a bilayer of α-In2Se3 (fourfold side up) on α-In2Se3 (fourfold side down) in AbBcA AcBbA stacking (at +1% biaxial strain, sites lettered from the bottom, anions in capitals) was studied in HSE06-D3(BJ) on r2SCAN+rVV10 geometries (remark: not checked against measurements; sensitive to the layer spacing, which this method didn't relax), where its total energy relative to the AbBcA BaCcB stacking equals 168.97 meV per unit cell.